Simulation summary

When Nb2CSe2 (R-3m) is calculated with vdW-DF-cx, the average DOS within approximately ±0.2 eV of the Fermi level is 0.227 states/eV per atom.

We ran DD-RSH-CAM on C4H3N3 (Pc) and found that its calculated lowest direct band-gap energy E_dir is 7.607 eV.

We ran rev-vdW-DF2 on 1T-titanium disulfide (uniaxially strained by +2% along [0001], zero transverse strain) and found that its average DOS within approximately ±0.2 eV of the Fermi level is 0.171 states/eV per atom, its avg. Fermi velocity v_F is 2.897 10⁵ m/s, its energy difference ΔE with respect to the unstrained lattice is 0.411 meV atom⁻¹ and its uniaxial tensile stress (negative in compression) is 0.702 GPa.

When WO2F2 (tungsten difluoride dioxide) (Cmcm) is calculated with r2SCANh, the calculated E_g is 3.74 eV.

When Lu6P2SbAs3 (Cm) is calculated with r²SCAN, the average distance from the Lu site to its 6 nearest neighbors is 2.846 angstrom.

We ran optB88-vdW on Pb3HgS4 (P4/mmm) and found that its average DOS within approximately ±0.2 eV of the Fermi level is 0.088 states/eV per atom.

We ran r2SCAN+D3(BJ) on C16H6Cl2N4 (P21/c) (at a pressure of 1.5 GPa) and found that its m_e* is 1.99 m0.

We ran GGA-PBEsol on In4PAs2Sb (P-4m2) and found that its average volume per atom is 29.0 A^3/atom.